r2SCAN+rVV10 gives the reaction triazole* → triazole at a full inhibitor layer of 1,2,4-triazole (bound by triazole + OH* → C2H2N3* + H2O; 2.7 per nm²) on amorphous Al2O3 with 7.2 OH per nm² (1.11 nm² cell) (remark: one patch of a glass that a learned potential made; the saddle may be that of another motion; the slab has a lower form) a QTAIM charge of the reacting Al atom at the transition state of 2.58 e and a QTAIM charge of the reacting N atom at the transition state of -0.77 e. DFT-HSE06 gives Cl on As's site in cubic BAs (F-43m) (neutral, 2 unpaired electrons) (remark: from a small supercell, whose images affect the defect strongly) a Cl self-force constant along the softest principal axis of 3.3 eV/Å², a middle eigenvalue of the on-site force-constant matrix of Cl of 9.8 eV/Å² and a maximum principal value of the onsite force-constant tensor Φii of the chlorine atom of 11.6 eV/Å². DFT-r2SCAN gives an O atom (bonded to 2 In, 1 Ga and 1 Zn; to 2 In and 1 Ga without the defect; 2.16 Å from the defect) at an O vacancy holding one H (charge -1; as H on metal; the missing O was bonded to 2 In and 1 Zn; nearest metals In at 1.8 Å, In at 1.8 Å, Zn at 2.0 Å, Ga at 3.0 Å and Ga at 3.4 Å) in non-crystalline InGaZnO₄ formed by cooling at 3 kelvin per picosecond (remark: such values missed their lab check; a learned potential made the glass; metals trap two of the electrons, and in HSE06 such forms are almost never as stable as charge +1) a ¹⁷O NMR quadrupolar coupling parameter C_Q of 3.22 MHz and an asymmetry ηQ of the quadrupole coupling tensor of 0.53. rev-vdW-DF2 predicts that the reaction RuCp2(g) + 15 H2(g) → Ru(s) + 10 CH4(g) (remark: this method missed its lab check, putting depositions too far uphill) has a ΔE_rxn (electronic) of -11.97 eV, a reaction free energy at 200 °C with each gas at 1 bar of -6.85 eV, a reaction free energy at 300 °C with each gas at 1 bar of -6.26 eV and a reaction free energy at 400 °C with each gas at 1 bar of -5.62 eV.